1. W substituting for Si at the Σ11 (113)[1-10] symmetric tilt grain boundary in fluorite CoSi2, 1.07 solute atoms per nm²: DFT (PBEsol) (remark: not checked against measurements) segregation energy from the same sort of site in bulk CoSi2 (negative if bound) (most stable site) -0.24 eV
2. α-quartz SiO2, As substituting for Si next to an O monovacancy, net spin 0 μB at charge +1 and 1 μB at charge 0, in a metastable form at charge 0: hybrid DFT (HSE06) (remark: one vibration describes it poorly; such values missed their lab check) Huang Rhys factor (charge +1, from the geometry of charge 0) 81, effective phonon energy (charge +1, along the +1/0 configuration coordinate) 33 meV, effective phonon energy (charge 0, along the +1/0 configuration coordinate) 18 meV, emission width at 0 K (hole capture at charge 0) 0.54 eV
3. Si2ON2 (No. 36), interstitial Mg atom: r2SCAN with HSE06 band edges (remark: a lower state may be missing; the carriers may be the host's own; a further charge may be stable) highest stable charge 2 e, lowest stable charge 0.00 e
4. wurtzite BeO, Hf substituting for Be: hybrid DFT (HSE06) (remark: a further charge may be stable) highest stable charge 2 e, lowest stable charge -4 e
5. monoclinic HfO2 (No. 14), interstitial Fe atom, charge -1, spin 1/2, about C1 symmetry, nucleus: Hf with 7 O at 2.10 to 2.26 Å and 1 Fe at 2.70 Å, 2.7 Å from the atom with the most spin: hybrid DFT (HSE06) (remark: hardly checked against measurements for such a metal; the orbital term is left out, and may be large; the isotropic part lacks core polarization) principal ¹⁷⁷Hf hyperfine value (smallest in size) -1.40 MHz, principal ¹⁷⁷Hf hyperfine value (middle in size) -1.89 MHz, principal ¹⁷⁷Hf hyperfine value (largest in size) -13.2 MHz
6. gas-phase silylation Ru(C2H5)Cp(CO)2 + SiH4 → Ru(SiH3)Cp(CO)2 + C2H6: PW6B95-D3(BJ)//ωB97X-D3(BJ) (remark: not checked against measurements; part of the path wasn't followed, so the barrier may be higher) activation enthalpy at 298 K (from separated reactants, singlet path) 150.8 kJ/mol
7. Si3Ge (P-4m2) with Ga on 2.08% of the Si sites (7.5×10²⁰ cm⁻³), ordered alloy, periodic array of neutral dopants, site beside 2 Si and 2 Ge, at the undoped r2SCAN lattice, site symmetry mm2, no spin-orbit coupling: TASK on r2SCAN geometries (remark: not checked against measurements; another form is close in energy, and other methods may prefer it) band velocity relative to the undoped band's (corrected for the array's band folding, at the Fermi surface) 0.99, spectral weight kept by the unfolded band (at the Fermi surface) 92 %, share of the band on Ga (at the Fermi surface) 4.8 %, share of the band on the replaced atom before doping (at the Fermi surface) 1.4 %
8. gas-phase dissociative electron attachment e⁻ + CH2=C=O → CH2C⁻ + O, parent molecule: ketene: r2SCAN-D4//ωB97X-D3(BJ) (remark: not checked against measurements) thermochemical threshold energy at 0 K 6.85 eV
9. isolated system of one neutral lithium atom and one neutral carbon atom, lowest electronic state found, relative to the separate atoms: scalar-relativistic CCSD(T) (remark: not checked against measurements) interaction energy (0.25 Å apart) 342.8 eV, interaction energy (0.3 Å apart) 231.4 eV, interaction energy (0.35 Å apart) 160.3 eV, interaction energy (0.4 Å apart) 113.8 eV, interaction energy (0.45 Å apart) 82.60 eV, interaction energy (0.5 Å apart) 61.40 eV
10. Pt(111) slab, initially bare, with I surface coverage of 11.2 atoms per square nanometre, 0.80 nm² cell: r2SCAN+rVV10 (remark: a rebuilt layer, which a real surface needn't reach; from a provisional projection; r2SCAN+rVV10's magnetism here may be an artefact) mean ICOHP of the intact back bonds to Pt before the modification (surface Pt bonded to 1 I of the added atoms) -1.08 eV, mean ICOHP of the intact back bonds to Pt after the modification (surface Pt bonded to 1 I of the added atoms) -1.06 eV
11. bare monoclinic WO3(001), ordered monolayer of the amine C12H27N (R-NH2 → RNH2*, R = dodecyl), 3.69 molecules per nm², 2 per cell: r2SCAN+rVV10 on rev-vdW-DF2 geometries (remark: not checked against measurements) reaction energy per molecule (from the uncoated surface and the gas, negative if favourable) -2.55 eV
12. F at the coherent interface of Ir(111) with Ru(0001), one solute atom per 0.77 nm², matched at 1:1 surface cells, rotated by 0°, Ru strained by 0.5% and 0.5%: DFT (r2SCAN) (remark: not checked against measurements; an idealized interface, with no sites tried inside the Ru; the conductor would break within itself first) free-surface segregation energy from a substitutional site in bulk Ir (negative if bound) (solute on the Ru fracture surface) -5.02 eV
13. Ru(0001) (clean surface), tetraisopropoxohafnium adsorbed on a full inhibitor layer of aniline (bound by aniline → C6H6N* + ½ H2; 1.9 per nm²), less one molecule per cell,, 1.57 nm² cell: r2SCAN+rVV10 (remark: not checked against measurements) molecular adsorption energy (negative if bound) -2.79 eV
14. SiH4 on an initially clean (110) surface of InAs, coverage 0.64 per nm², intact: r2SCAN+rVV10 shortest bond from adsorbate H to surface In 2.41 Å, largest change in Si-H bond length on adsorption 0.020 Å
15. gas-phase reaction ZnH2 + H2O → ZnH(OH) + H2: CCSD(T)//PBE0-D3(BJ) (remark: not checked against measurements) reaction enthalpy at 298 K -41.7 kJ/mol
16. third intermediate in the aqueous cleavage of the Si-Si bond of Si(OH)3-SiH3 (a cluster model of silicon) by water (helped by ethylenediamine), 3 further explicit waters, etchant at 1 mol/L, associative path; at this point: with the bond broken and a new group on the center: B3LYP-D4/C-PCM Si-Si distance (bond to the leaving group) 4.256 Å